Simulation summary

Within r²SCAN molecular dynamics, the recoil ejection of SiF3 from the surface of initially clean Si(100)-p(2×2) (asymmetric dimers) with 16.9 F/nm² added (one run with SiF3 recoiling as a unit at an initial 4.183 eV along the outward normal, bound to the surface by 1 Si–Si bond, its Si starting 0.67 Å below the uppermost atom, 1.18 nm² supercell at 0 K) is found to have a greatest force pulling the SiF3 back of 2.34 eV/Å, a rise of the SiF3 at the greatest force of 0.84 Å, an angle of its flight from the normal (as the SiF3 comes clear) of 8 degrees, a kinetic energy of its lateral motion (as the SiF3 comes clear) of 0.01 eV, a kinetic energy of its rotation and vibration (as the SiF3 comes clear) of 0.02 eV and a kinetic energy of the slab (as the SiF3 comes clear) of 0.61 eV.